Calculated properties

| Formula | Case | Functional | Remark | Result |
|---|---|---|---|---|
| pristine Ru(0001) after an uptake of 1.3 Cl atoms nm⁻² | recoil ejection of Cl from the surface, single trajectory, topmost Cl bonded to 3 Ru atoms of the slab and given 4.048 eV of kinetic energy along the outward normal, 0.76 nm² supercell, T = 0 K | r2SCAN molecular dynamics | - | E_kin,⊥ of the Cl atom at 12.99 fs 3.26 eV; E_kin,⊥ of the Cl atom at 24.35 fs 2.38 eV; E_kin,⊥ of the Cl atom at 40.87 fs 1.49 eV; E_kin,⊥ of the Cl atom at 62 fs 0.89 eV; E_kin,⊥ of the Cl atom at 83.69 fs 0.62 eV |
| Cu(100), with half a layer of Cl in fourfold hollows (c(2×2)) | recoil ejection of Cl from the surface, single trajectory, topmost Cl bonded to 4 Cu atoms of the slab and given 3.755 eV of kinetic energy along the outward normal, 1.01 nm² supercell, T = 0 K | r2SCAN molecular dynamics | the fragment may still share charge with the slab where its flight was stopped | E_kin,⊥ of the Cl atom at 13.28 fs 3.14 eV; E_kin,⊥ of the Cl atom at 24.74 fs 2.40 eV; E_kin,⊥ of the Cl atom at 40.91 fs 1.64 eV; E_kin,⊥ of the Cl atom at 60.56 fs 1.11 eV; E_kin,⊥ of the Cl atom at 79.95 fs 0.84 eV; E_kin,⊥ of the Cl atom at 106.24 fs 0.65 eV |